DFT results

Mo7 Nb3 (space group C2/m); r2SCAN; average Bader volume of Nb: 14.5 Å3; average Bader volume of Mo: 17.0 Å3
Sr2Pt3ZnGa4 (space group P-4m2); r2SCAN; ρλ along the worst axis: 29.7 ×10⁻¹⁶ Ω m²
CaLa2Ru6P6 (space group Immm); r2SCAN; elastic modulus c44: 43.8 GPa; elastic modulus c55: 140 GPa; elastic modulus c66: 49.8 GPa
CsMnP2S7 (space group C2); r2SCAN+rVV10; E_form: -0.70 eV per atom
Bi1 Br6 Pb1 Rb1 (space group P-31c); r2SCAN+rVV10 shifted to the HSE06 gap; index of refraction at 589 nm for light polarized perpendicular to the c-axis: 2.11; refractive index n_c at 589 nm: 2.09
K1 O2 Pu1 (space group P6₃/mmc); r2SCAN; N_v at 300 K: 5.5e+19 cm⁻³; separation of the two highest valence bands in the VBM spin channel: 0.00 eV
Ni1 Sc1 Y1 (space group C2/m); r2SCAN; net magnetization: 0.056 T; spin polarisation at the Fermi level: 7 %
chlorobenzoic acid (space group P2₁); r2SCAN+rVV10; electron mass parallel to the a-axis: 3.2 m0; m_e* along b: 3.6 m0
Ba2VN3 (space group Cmcm); r2SCAN; distance between the nearest vanadium and nitrogen atoms: 1.78 Å; distance between the nearest barium and nitrogen atoms: 2.68 Å
As2 La6 Se3 Sn1 (space group C2/m); r2SCAN+rVV10; reflectance at 450 nm: 31 %; reflectance at 550 nm: 27 %; reflectance at 633 nm: 25 %; reflectance at 650 nm: 25 %
Ni2 Sc1 Sn3 (space group I4/mmm); r2SCAN; abs. cross section per particle volume (small sphere in water, 400–700 nm): 15 μm²/μm³; abs. cross section per particle volume (small sphere in water, 700–1350 nm): 5.9 μm²/μm³
MgZn2-type ErRe₂; r2SCAN; E_form: -0.32 eV per atom